Computed values

Ni8Sn (space group I4/mmm)
functional: HSE03
remark: doubtful: it relaxed to a cell whose proportions differ from the given one's by over 8%
electronic density of states near the Fermi level (within about 0.2 eV): 0.371 states/eV per atom
degree of spin polarisation around EF: -28.32 %
largest atomic spin magnetic moment: 0.825 μB